Calculated properties

We ran r²SCAN on the (11-20) surface of BaGaSnH in P3m1 (6.8 Å film) and found that its separation of the film's two opposite outermost atomic planes is 6.629 Å and its shortest interatomic contact is 1.629 Å. When the (10-10) surface of BaMg2FeH8 in P-3m1 (7.8 Å film) is calculated with HSE06, the separation of the film's two opposite outermost atomic planes is 6.681 Å and the shortest interatomic contact is 1.573 Å. When Eu2 H6 Ru1(110) surface in Fm-3m, no. 225 (film thickness 10.4 Å) is calculated with PBEsol, the separation of the film's two opposite outermost atomic planes is 9.923 Å and the shortest interatomic contact is 1.702 Å. We ran r²SCAN on Ca2 H4 Pd1(100) surface in I4/mmm, no. 139 (film thickness 8.8 Å) and found that its separation of the film's two opposite outermost atomic planes is 7.957 Å and its shortest interatomic contact is 1.646 Å. When As1 Ba1 H1 Mg1(100) surface in P4/nmm, no. 129 (film thickness 11.0 Å) is calculated with HSE06, the separation of the film's two opposite outermost atomic planes is 8.802 Å and the shortest interatomic contact is 2.489 Å. When La2 Mg1 Y1(100) surface in I-4m2, no. 119 (film thickness 9.9 Å) is calculated with r²SCAN, the separation of the film's two opposite outermost atomic planes is 7.611 Å. We ran PBEsol on La2 Rh1 Sn4(010) surface in Amm2, no. 38 (film thickness 6.9 Å) (remark: doubtful: the cell's symmetry or starting geometry may have kept it from a lower structure) and found that its separation of the film's two opposite outermost atomic planes is 5.160 Å. When H2 Hf2 Pd1(101) surface in I4/mmm, no. 139 (film thickness 9.2 Å) is calculated with r²SCAN, the separation of the film's two opposite outermost atomic planes is 8.036 Å and the shortest interatomic contact is 1.923 Å. When B1 H3 Na1(010) surface in P-1, no. 2 (film thickness 12.7 Å) is calculated with r²SCAN, the separation of the film's two opposite outermost atomic planes is 10.83 Å and the shortest interatomic contact is 1.234 Å. We ran r²SCAN on Ge4 Se1 Te3(110) surface in P2/c, no. 13 (film thickness 10.4 Å) and found that its separation of the film's two opposite outermost atomic planes is 9.445 Å and its shortest interatomic contact is 2.541 Å. When Cs1 F1 H2 Na2(010) surface in Immm, no. 71 (film thickness 6.9 Å) is calculated with HSE06, the separation of the film's two opposite outermost atomic planes is 4.850 Å and the shortest interatomic contact is 2.163 Å. When Ge3 Ti2 Zn1(010) surface in Amm2, no. 38 (film thickness 5.5 Å) is calculated with r²SCAN (remark: doubtful: the cell's symmetry or starting geometry may have kept it from a lower structure), the separation of the film's two opposite outermost atomic planes is 3.945 Å. We ran HSE06 on As1 H1 Li2 Sr1(100) surface in Cmcm, no. 63 (film thickness 8.4 Å) and found that its separation of the film's two opposite outermost atomic planes is 6.410 Å and its shortest interatomic contact is 1.806 Å. When Cs1 H2 N1(110) surface in P2_1/m, no. 11 (film thickness 9.6 Å) is calculated with HSE06, the separation of the film's two opposite outermost atomic planes is 8.631 Å and the shortest interatomic contact is 1.022 Å. When Br2 H1 Tl1(100) surface in I4/mcm, no. 140 (film thickness 7.3 Å) is calculated with HSE06, the separation of the film's two opposite outermost atomic planes is 6.732 Å and the shortest interatomic contact is 1.465 Å. When Cs2 H4 Pd1(100) surface in P4_2/mnm, no. 136 (film thickness 12.2 Å) is calculated with HSE06, the separation of the film's two opposite outermost atomic planes is 11.13 Å and the shortest interatomic contact is 1.633 Å.